Calculated properties

## polar orthorhombic (Pca21) HfO2 with Sc on 6.25% of the cation sites and Mo on 3.12% of the cation sites, stress-free, one quasi-random Hf29Sc2MoO64 cell, uniform polarization reversal through the tetragonal structure
HSE06 on r2SCAN+rVV10 geometries results
theoretical band gap Eg (at the transition state): 3.5 eV

## orthorhombic titanium monosilicide (TiSi) [Pnma], vacancy-mediated Mg diffusion, replacing silicon, paired with a silicon vacancy, with b < c < a
DFT (r2SCAN) results
remark: this method missed its lab check; an upper bound
Ea for diffusion at constant cv: 2.90 eV

## GB diffusion of O in fcc Cu, Σ9 (221)[1-10] symmetric tilt boundary
RPBE results
remark: the same calculation in r2SCAN missed its lab check
activation energy for migration of interstitial O along [1-10]: 0.09 eV
activation energy for migration of interstitial O along [11-4]: 0.81 eV

## bare C54-phase TiSi2(001), surface Ti atom (bonded to 8 Si, and to Cl of the adsorbate; level with the adsorbate-free surface's top heavy atom; one of 3 alike) beside reacted WCl5 (split into Cl4W (on Si and Ti) and Cl (on Ti)), surface concentration Γ = 0.64 nm⁻²
r2SCAN ΔSCF on r2SCAN+rVV10 geometries results
remark: its lab check passed, but had no case like this; the thin slab distorts; the surface is metastable, as it has a lower form; other products may be lower
ΔBE(Ti 2p3/2) vs. the substrate peak: 0.75 eV
Ti 2p3/2 CLS in the initial-state approximation, relative to the substrate peak: 0.98 eV
final-state term of ΔEB(Ti 2p3/2) relative to the substrate peak: -0.23 eV

## 4H-silicon carbide [P63mc], nearest-neighbor Al_Si–Be_Si pair, global-minimum configuration found for each charge state
DD-r2SCAN results
remark: the pair may not be bound; not checked against measurements
ΔV_rel (q = -2, EF = EV): 3.9 Å3
relaxation volume (charge state -2, electron reservoir at the CBM): 2.9 Å3
∂E^f/∂ε_biax, (001) plane, tensile ε > 0, q = -2, EF = VBM: -50 meV/%
minimum ∂E_form/∂ε over orientations, uniaxial tension along [100] with lateral relaxation, charge state -2, Fermi level at Ev: -31 meV/%
strain coefficient of the formation energy (tension positive) for uniaxial loading along [100] with free lateral relaxation, most positive over orientations, charge -2, Fermi level at EV: -15 meV/%

## bare Si0.5Ge0.5(100) with buckled dimers (p(2×2)), etch step (*Ge)(*GeF)(*Si)SiF → the surface without it + SiF2(g) (SiF2 leaving, with its neighbour's F; once the site has reacted with 1 F2), cell area 1.22 nm²
RPBE//r2SCAN+rVV10 results
remark: not checked against measurements; for the first to leave a perfect terrace; it's only for a move to another site; one random arrangement of the alloy
reaction energy with the products still on the surface, before desorption: 2.09 eV

## PtAl2 [Fm-3m], interstitial P, most stable site, P takes a site of Pt and pushes that atom out, P next to 8 Al, host Pt displaced off the lattice sites, P taken from P2 gas
PBEsol on rescaled r2SCAN geometries results
remark: not checked against measurements; the lowest interstitial has a host atom off its site, which may take a high barrier to reach; in the undisturbed crystal it would dissolve less, bind to vacancies much more strongly and perhaps move faster
dissolution energy neglecting zero-point vibrations: -1.29 eV
solution energy including r2SCAN zero-point energy: -1.28 eV

## Al4Sb3As [P-43m], interstitial Mg, an ordered alloy
r2SCAN+rVV10 results
Bader charge of the Mg atom in charge state +2: 1.63 e